DFT results

r²SCAN+D3(BJ) run on P3AsS6 in P21/m finished: directionally averaged hole effective mass (harmonic mean) = 0.470 m_e
LDA run on AlWMo4 in C2/m, +2% equibiaxial strain in (001) finished: density of states within about 0.2 eV of the Fermi energy = 0.612 states/eV per atom
WC run on Ni7Mn in Cmmm, at the lattice parameters of MnPd7 finished: net spin moment = 1.1 μB per atom
GGA-PBEsol run on Pb2Sr3Ba3SbGe3 in C2 finished: volume per atom = 33 Å³/atom
GGA-PBEsol run on MgZn3Se4 in Cm finished: G_VRH = 23.06 GPa, isotropic Young's modulus in the Voigt–Reuss–Hill (VRH) scheme = 61.25 GPa, Poisson's ratio (Hill) = 0.328, aggregate compressional wave velocity VP = 4.343 km s⁻¹, aggregate shear-wave velocity VS = 2.196 km s⁻¹
r²SCAN run on Ti5Zr2C3N4 in R3m, -1.2% equibiaxial strain in (0001) finished: volume per atom = 10 Å³/atom
HSE12s run on AlMn2WB4 in Pmmm (remark: doubtful) finished: volume per atom = 10 Å³/atom
PET-OMat-S (machine-learned potential) run on CuCo4WNb2 in Pmmm finished: formation enthalpy = 0.0 eV/atom
PET-OMAD-S (machine-learned potential) run on ZrSrO3 in Cmcm, +1.8% [100]/[001] shear strain finished: E_strained − E_unstrained = 1.111 meV/atom, shearing stress (τ) = 1.441 GPa
optPBE-vdW run on NiRh2 in C2/m finished: net spin moment = 0.3 μB per atom
MS2 run on Sr2Rh2GeSi in P4mm, -2% biaxial strain in the (001) plane finished: density of states within about 0.2 eV of the Fermi energy = 0.511 states/eV per atom
GGA-PBEsol run on WTeO6 in P2/m finished: conduction-band effective mass = 0.46 m_e